formula & symmetry & system & theory & remark & surface energy [J/m²] \\
\hline
GaNiZr$_{4}$ & #97 & (100) surface, 10.0 Å thin film & DFT-PBEsol & - & 2.06 \\
PdAu3In & Cmcm & (110) surface, 8.0 Å film & MACE-MPA-0 (machine-learned potential) & - & 0.96 \\
Au$_{3}$Ge$_{2}$ & #2 & (010) surface, 21.0 Å thin film & DFT-PBEsol & - & 0.67 \\
Fe5PtPd3Ni & P4mm & (110) surface, 5.6 Å film & HSE03 & doubtful: it includes the strain energy of another functional's geometry & 1.66 \\
HfNb2Sb & Cmcm & (001) surface, 7.1 Å film & HISS & doubtful: it includes the strain energy of another functional's geometry & 2.11 \\
CuCo$_{2}$Ru & #119 & (100) surface, 7.0 Å thin film & MACE-MPA-0 (machine-learned potential) & - & 2.13 \\
MgAuBiTe3 & P21/m & (100) surface, 8.4 Å film & DFT-PBEsol & - & 0.17 \\
monoclinic TiNi & - & (100) surface, 8.4 Å thin film & hybrid DFT (HSE06) & doubtful: it includes the strain energy of another functional's geometry & 2.31 \\
Pt$_{2}$ScY & #225 & (110) surface, 9.5 Å thin film & DFT (r2SCAN) & - & 1.07 \\
AgAuZr$_{2}$ & #139 & (100) surface, 4.2 Å thin film & hybrid DFT (HSE06) & doubtful: it includes the strain energy of another functional's geometry & 1.40 \\
CoHfSi & #62 & (010) surface, 5.7 Å thin film & vdW-DF2 & - & 1.97 \\
AlTi$_{3}$ & #194 & (10-10) surface, 19.7 Å thin film & rVV10 & doubtful: it includes the strain energy of another functional's geometry & 2.25 \\
MgSc2Ir & Fm-3m & (110) surface, 9.4 Å film & DFT-PBEsol & - & 1.32 \\
InAu$_{5}$Y$_{4}$ & #123 & (110) surface, 5.0 Å thin film & HSE03 & doubtful: it includes the strain energy of another functional's geometry & 0.88 \\
TaNb2As & I-4 & (110) surface, 14.5 Å film & DFT-PBEsol & - & 1.99 \\
RhPd4 & R-3m & (10-11) surface, 4.7 Å film & hybrid DFT (HSE06) & doubtful: it includes the strain energy of another functional's geometry & 1.66 \\
NaFeO6I & P312 & (11-20) surface, 5.0 Å film & PET-OMat-S (machine-learned potential) & - & 0.73 \\
In$_{2}$Ti$_{6}$N & #225 & (111) surface, 9.5 Å thin film & PET-OMat-S (machine-learned potential) & - & 1.50 \\
Bi$_{3}$Ca$_{2}$ & #12 & (100) surface, 12.0 Å thin film & PET-OMat-S (machine-learned potential) & - & 0.45 \\
Ir$_{3}$V & #194 & (0001) surface, 8.6 Å thin film & r2SCAN+SOC & - & 2.79 \\
Zr3TaSi2 & Fmm2 & (110) surface, 11.3 Å film & hybrid DFT (HSE06) & doubtful: it includes the strain energy of another functional's geometry & 2.43 \\
Zn$_{6}$AgAu$_{8}$ & #148 & (0001) surface, 10.6 Å thin film & PET-OMat-S (machine-learned potential) & - & 0.62 \\
Co$_{2}$Fe$_{7}$ & #164 & (10-10) surface, 10.3 Å thin film & DFT-PBEsol & - & 3.02 \\
BaBePH & P3m1 & (11-20) surface, 9.9 Å film & DFT-PBEsol & - & 0.65 \\